formula & space group & case & method & result \\
\hline
BiFe3O6 & No. 33 & - & r²SCAN+U+rVV10 & density 6.44 g/cm³; energy above competing phases 113 meV/atom \\
YZrSbO6 & Pca21 & no spin & r²SCAN & density 5.84 g/cm³; cohesive energy 6.17 eV/atom \\